Computed values

Compound; Case; Theory; Remark; Gibbs energy ΔG of the post-reactive complex relative to the reactants at infinite separation (25 °C) [kJ mol⁻¹]
aqueous-phase hydrolysis of the Si-O linkage by H3O⁺ in the Si(OH)F2-OSiH3 cluster representing SiO2; 4 further explicit waters, etchant at 1 mol/L, associative path; LC-ωPBE-D3(BJ)/SMD//B3LYP-D4; "this method missed its lab check; probably too high, as the hydronium must stay beside the bond"; 42.7
the aqueous cleavage of the Si-O bond of Si(OH)3-OSn(OH)3 (a cluster model of a silicate of Sn) by HF; 3 further explicit waters, etchant at 1 mol/L, associative path; LC-ωPBE-D3(BJ)/SMD//B3LYP-D4; "this method missed its lab check; includes the metal's uptake of water; the metal may hold too few waters; forms with a further bridge, which can be much lower, were left out"; -35.6
wet-etch step in which HCl in water breaks the Al-P bond of the AlP cluster model AlCl2(H2O)-PH2; 3 further explicit waters, etchant at 1 mol/L, its parts already together, a path on which the metal first binds the new group; r2SCAN-D4/SMD//B3LYP-D4; "this method missed its lab check; includes the metal's uptake of water; the metal may hold too few waters"; -87.6
OH⁻-induced Si–Si cleavage of SiH(SiH3)2-SiH3 in water (cluster model for Si); 1 further explicit water, etchant at 1 mol/L, associative path; DLPNO-CCSD(T)/CBS//B3LYP-D4 plus ωB97M-V/SMD solvation; "this method missed its lab check; with so few waters the separated reactants lie too high, so the etchant seems too reactive"; -65.5